Computed values

a free-standing (101) slab of tetragonal (P42/nmc) ZrO2 with 6 cation layers (indexed on a 3.6 × 3.6 × 5.2 Å cell, with 2 H2O taken up on each face, doped with 1 Si for Zr per 45 Å² cell, dopants in the second cation layer) was studied in PBEsol on r2SCAN+rVV10 geometries (remark: not checked against measurements; sensitive to the arrangement of H), where its change in vacuum-level offset upon doping (face nearer the dopants minus far face) equals 0.28 eV.

a free-standing (-111) film of 6 cation layers cut from monoclinic (P21/c) Hf0.5Zr0.5O2 (Hf and Zr in alternate planes, with 2 H2O taken up on each face, doped with 2 N for O and 1 O vacancy per 44 Å² cell, dopants in the middle layers) was studied in LDA on r2SCAN+rVV10 geometries (remark: not checked against measurements; sensitive to the arrangement of H; its sign can depend on which middle layer the dopants took), where its doping-induced change in the vacuum-level step (face with the higher undoped vacuum level minus face with the lower) equals 0.23 eV.

an m-HfO2 (-111) slab in vacuum (P21/c, 6 cation layers) (with 2 H2O taken up on each face, doped with 1 Al for Hf and 1 interstitial H per 44 Å² cell, dopants in the outermost cation layer) was studied in LDA on r2SCAN+rVV10 geometries (remark: not checked against measurements; sensitive to the arrangement of H), where its change in vacuum-level offset upon doping (face nearer the dopants minus far face) equals -0.20 eV.